Simulation summary

When the (001) surface of MgC2 (I4/mmm) (8.4 Å film) is calculated with DFT-LDA, the ionization potential is 7.03 eV.
When substitutional Ti on the Ta site in TaIrCo2 (P4/mmm) (x_Ti = 25%) is calculated with GGA-PBEsol, the density of states N(E) averaged over approximately EF ± 0.4 eV is 0.887 states/eV per atom.
We ran DFT-LDA on LaB4C2 (P4/mmm) and found that its calculated E_gap is 0.00 eV.
We ran GGA-PBE on ordered Mg0.5Cd0.5Se (P63mc) and found that its cell volume per atom is 28.4 Å³/atom.
We ran GGA-PBE on orthorhombic PdGe and found that its density of states N(E) averaged over approximately EF ± 0.4 eV is 0.298 states/eV per atom.
We ran GGA-PBEsol on Pt6NiIrSi8 (Cm) and found that its heat of formation is -0.74 eV atom⁻¹.
We ran GGA-PBE on the (010) surface of GeSiO4 (Cc) (4.4 Å film) and found that its mean NN distance is 1.659 angstrom, its vertical distance between the film's topmost and bottommost nuclei is 2.527 angstrom and its closest atom–atom distance is 1.624 angstrom.
We ran PET-MAD-S 1.6 (machine-learned potential) on substitutional In on the Sn site in PbSnSSe (R3m) (substituted fraction x = 1/7) and found that its substitution energy E_sub is -0.18 eV.
When TiOsP (P31m) is calculated with GGA-PBEsol, the density of states N(E) averaged over approximately EF ± 0.4 eV is 0.620 states/eV per atom.
When Si2CGe (R3m) is calculated with SCAN, the density of states N(E) averaged over approximately EF ± 0.4 eV is 0.180 states/eV per atom.
When L12 Pt3Ga is calculated with GGA-PBEsol, the density of states N(E) averaged over approximately EF ± 0.4 eV is 0.599 states/eV per atom.
When the (010) surface of CrNb2CN2 (Imm2) (6.5 Å thin film) is calculated with GGA-PBEsol, the density of states N(E) averaged over approximately EF ± 0.2 eV is 0.460 states/eV per atom, the degree of spin polarisation around EF is 11.19 % and the largest atomic spin magnetic moment is 2.018 μB.
We ran GGA-PBE on substitutional Sc on the Ta site (next to 6 Si, 2 Ta and 4 W) in Ta2WTiSi4 (Pmm2) (substituted fraction x = 1/8) and found that its substitution energy E_sub is -0.10 eV.
When In3AlAsP2Sb (Ima2) is calculated with DFT-LDA, the heat of formation is -0.22 eV atom⁻¹.
We ran GGA-PBE on Sb2SeTe2 (Cm) (remark: doubtful: the gap is so narrow that the bands may be inverted) and found that its harmonic average of the effective mass of holes over crystal directions is 0.574 m₀.
When a sheet of CdH2O2 (P-3m1) (2 layers) is calculated with optB88-vdW, the electron band mass is 0.32 m₀.